First-principles data

MgO, Li<sub>Mg</sub>–N<sub>O</sub> pair
functional: HSE06 hybrid DFT
remark: N_O(+4) may not be converged
complex binding energy (positive = bound) for Fermi energy at the valence band edge: 3.34 eV

Sr2TiO3F2 (P4/nmm), S on F's site, site 2c at 0.25 0.25 0.56, in the growth that favours it most
functional: r2SCAN with HSE06 band edges
remark: further charges may be stable
defect formation energy of the -1 charge state for E<sub>F</sub> at the valence band edge: 2.66 eV

L21 InMnPd<sub>2</sub>, (111) surface plane, Pd termination above In
functional: r2SCAN meta-GGA
workfunction: 4.37 eV

LaCu<sub>0.75</sub>Al<sub>0.25</sub>O<sub>3</sub> (R-3c), chemically disordered alloy
functional: r2SCAN meta-GGA
mean magnitude of m<sub>s</sub>(Cu) inside atomic spheres: 0.78 Bohr magnetons